compound  space group  case  functional  ¹⁴N quadrupole coupling constant e²qQ/h [MHz]  site spin magnetisation (Voronoi-cell integration) [electrons]
boron nitride  F4̄3m  B-site Ni (Ni_B), charge +1, spin 1, about Cs symmetry, nucleus: N with 3 B at 1.53 to 1.57 Å and 1 Ni at 1.77 Å, 1.77 Å from the atom with the most spin, mean of 2 alike  r²SCAN on HSE06 geometries  0.79  0.205
wurtzite AlN  P63mc  Y on Al's site next to a vacancy of N, charge -2, spin 1/2, about Cs symmetry, nucleus: N with 4 Al at 1.88 to 1.90 Å, 6.43 Å from the atom with the most spin, mean of 2 alike  r²SCAN on HSE06 geometries  -0.14  0.004
α-gallium(III) nitride  -  W interstitial (Wᵢ), charge +1, spin 1/2, about Cs symmetry, nucleus: N with 3 Ga at 1.96 to 2.00 Å and 1 W at 2.15 Å, 2.15 Å from the atom with the most spin, mean of 2 alike  r²SCAN on HSE06 geometries  -0.87  0.069